Formula; Symmetry; Case; Method; Atomic volume [Å^3/atom]
ordered La₂Ru₂Al₀.₅Ga₀.₅; C2, no. 5; -1.2% biaxial strain in the (100) plane; HSE06; 21.8